DFT results

Calculations on orthorhombic Nb2CoIr in Pmn2_1 (-1.5% equibiaxial strain in (010)) with DFT-r2SCAN yield a d_max from Ir to its first coordination shell of 3.642 angstrom and an ε_⊥ (normal to the (010) plane) of 3.974 %.
With DFT-r2SCAN, we obtain for orthorhombic Y7Ir2Te2 in Imm2 a d_max from Ir to its first coordination shell of 3.094 angstrom.
With DFT-r2SCAN, we obtain for orthorhombic Ir5Ni in Amm2 (at a pressure of 8 GPa) a d_max from Ir to its first coordination shell of 2.760 angstrom and a relative change in volume ΔV/V_0 of -2.157 %.
With DFT-PBEsol, we obtain for orthorhombic ZrMnIr in Imma a d_max from Ir to its first coordination shell of 3.023 angstrom.
With DFT-r2SCAN, we obtain for TiTaIrNi5 in Pmm2 (-0.5% biaxial strain in the (010) plane) a d_max from Ir to its first coordination shell of 2.645 angstrom and an ε_⊥ (normal to the (010) plane) of 0.478 %.
With DFT-PBEsol, we obtain for monoclinic Ir7Ni3 in C2/m (+2.25% equibiaxial strain in (001)) a d_max from Ir to its first coordination shell of 2.737 angstrom and an ε_⊥ (normal to the (001) plane) of -1.738 %.
With DFT-PBEsol, we obtain for monoclinic Co2Ag2Ir3 in Cm (+0.8% equibiaxial strain in (001)) a d_max from Ir to its first coordination shell of 3.106 angstrom and an ε_⊥ (normal to the (001) plane) of -0.831 %.
With DFT-r2SCAN, we obtain for orthorhombic iridium tetrafluoride in Fdd2 a d_max from Ir to its first coordination shell of 2.020 angstrom.
Calculations on orthorhombic Ca2Ir2Al in Immm (uniaxial [001] strain of +1.5%) with DFT-r2SCAN yield a d_max from Ir to its first coordination shell of 2.599 angstrom and an average strain perpendicular to the loading direction of -0.266 %.
Calculations on orthorhombic Sr2IrPtGa4 in Amm2 (+1.5% equibiaxial strain in (001)) with DFT-r2SCAN yield a d_max from Ir to its first coordination shell of 2.584 angstrom and an ε_⊥ (normal to the (001) plane) of -1.173 %.
With DFT-r2SCAN, we obtain for LaYIr2Zn in Pmmn (at 4.5 GPa) a d_max from Ir to its first coordination shell of 3.057 angstrom and a relative change in volume ΔV/V_0 of -3.463 %.